[DFT (r2SCAN)] Li2ScCl5 in Cmcm: c-axis hole effective mass = 1.1 m_e, b-axis hole mass m_h,b = 2.1 m_e, hole effective mass along [100] = 10 m_e
[r2SCAN+rVV10] K₅Te₃ in I4/m: hole effective mass m_h* in the (001) plane = 5.9 m_e, c-axis hole effective mass = 2.8 m_e
[DFT (r2SCAN)] BaRhH3 in C2221: hole effective mass along [100] = 0.33 m_e, c-axis hole effective mass = 2.4 m_e, b-axis hole mass m_h,b = 21 m_e
[r2SCAN+rVV10] AuInSnSe₃ in Cmcm: b-axis hole mass m_h,b = 0.21 m_e, c-axis hole effective mass = 0.36 m_e, hole effective mass along [100] = 0.87 m_e
[r2SCAN+rVV10] PtS2 in P21/c: b-axis hole mass m_h,b = 0.49 m_e, hole effective mass at 6° from the c* axis = 0.54 m_e, hole eff. mass (6° from a) = 1.6 m_e
[r2SCAN+rVV10] ordered In₀.₅Al₀.₅Se in P1̄: hole effective mass m_h* at 21° from [010] = 0.23 m_e, hole eff. mass (9° from a) = 0.31 m_e, hole effective mass at 6° from the c* axis = 1.9 m_e
[r2SCAN+U] NiGeTeO6 in P-31c: hole effective mass m_h* in the (001) plane = 8.1 m_e, c-axis hole effective mass = 1.4 m_e
[r2SCAN+rVV10] RbAgRuBr₆ in C2: hole effective mass along [100] = 1.7 m_e, c-axis hole effective mass = 40 m_e